{"formula": "barium calcium zinc sulfide BaCaZnS₃", "sg": "#63", "xc": "PET-MAD-S 1.6 (machine-learned potential)", "minimum optical phonon frequency ω_min at the Γ point (imaginary modes negative) [1/cm]": 50.35}
{"formula": "Zn₃Mg₂S₂Te₃", "sg": "#160", "xc": "PET-MAD-S 1.6 (machine-learned potential)", "minimum optical phonon frequency ω_min at the Γ point (imaginary modes negative) [1/cm]": 22.66}
{"formula": "GdSb₂O₄Cl", "sg": "#123", "xc": "MACE-MPA-0 (machine-learned potential)", "minimum optical phonon frequency ω_min at the Γ point (imaginary modes negative) [1/cm]": 67.48}
{"formula": "scandium niobium cobalt silicide ScNbCoSi₂", "sg": "#12", "xc": "PET-OMat-S (machine-learned potential)", "minimum optical phonon frequency ω_min at the Γ point (imaginary modes negative) [1/cm]": 135.1}
{"formula": "CS₁₄", "sg": "#166", "case": "at a pressure of 3 GPa", "xc": "r²SCAN+D3(BJ)", "minimum optical phonon frequency ω_min at the Γ point (imaginary modes negative) [1/cm]": 37.38}
{"formula": "hafnium rhodium copper silicide HfRh₄Cu₂Si", "sg": "#123", "xc": "HSE06 hybrid DFT", "minimum optical phonon frequency ω_min at the Γ point (imaginary modes negative) [1/cm]": 111.7}
{"formula": "Sc-Cu-Ni-In compound ScCu₂Ni₂In", "sg": "#115", "xc": "PET-OMat-S (machine-learned potential)", "minimum optical phonon frequency ω_min at the Γ point (imaginary modes negative) [1/cm]": 74.29}
{"formula": "Mo-Ni compound MoNi₄", "sg": "#166", "xc": "EAM (force field)", "minimum optical phonon frequency ω_min at the Γ point (imaginary modes negative) [1/cm]": 43.48}